Y3As2Bi [P-3m1], (10-10) surface, 3.6 Å film by r2SCAN+SOC -> ionization potential 3.85 eV
hexagonal Ta4Al3 [P6/mmm, No. 191], neutral tantalum vacancy (VTa) (15-fold site), 28 atoms per supercell by r2SCAN+SOC -> N(E) within ~0.4 eV of EF 0.633 states/eV per atom